Simulation summary

We ran DFT-PBEsol on a neutral missing N atom in trinickel nitride (Ni₃N) in P6₃22, hexagonal (24-atom supercell, N-rich conditions) and found that its formation energy is 0.9 eV.
We ran OFR2 on a neutral missing P atom (site 1 of 4) in ordered AlP₀.₇₅As₀.₂₅ in Amm2, orthorhombic (32-atom supercell, referenced to the pure elements) and found that its formation energy is 4.2 eV.